At the ωB97M-V/SMD//B3LYP-D4 level, the aqueous oxidation of the Si-As bond of Si(OH)3-AsH2 (a cluster model of arsenic-doped silicon) by HO2⁻ (3 further explicit waters, etchant at 1 mol/L, multistep oxidation) (remark: this method missed its lab check) shows an in vacuo electronic energy contribution to the free energy of activation at 25 °C of 18.1 kJ/mol, a solvation contribution to the Gibbs free energy of activation (implicit solvent, 25 °C) of 15.1 kJ/mol, a contribution of the zero-point energy change to the free energy of activation at 25 °C of 0.3 kJ/mol, a thermal enthalpy correction to ΔG‡ (excluding ZPE) at 25 °C of -3.4 kJ/mol and an entropic component of the activation free energy (−TΔS, 25 °C) of 10.5 kJ/mol.